DFT results

formula & symmetry & system & functional & remark & result \\
\hline
Cd$_2$H$_2$O$_3$ & P$\bar{3}$m1 & - & HSE06+D3 & - & computed E$_{gap}$ 2.19 eV \\
barium vanadium cobalt oxide BaV$_2$CoO$_8$ & P$\bar{3}$ & (11$\bar{2}$0)-oriented surface, 7.7 Å film & r2SCAN & doubtful: the cells may be in different spin or electronic states, so their differences needn't come from the stated change & surface formation energy 0.32 J/m² \\
Y-Co-Al compound Y$_2$CoAl & P4/mmm & (110)-oriented surface, 9.6 Å film & WC & - & total magnetic moment per atom 0.08 μ_B/atom \\
α-O$_4$Sr$_2$V & - & Sr-site Lu (Lu$_{\mathrm{Sr}}$), 1 in 10 & PBEsol & - & DOS near E$_F$ (about ±0.4 eV) 0.270 states/eV per atom; near-E$_F$ spin polarization 70.44 %; total spin moment m$_s$ of the cell 5.269 μB; max. atomic spin moment m$_s$ 0.913 μB \\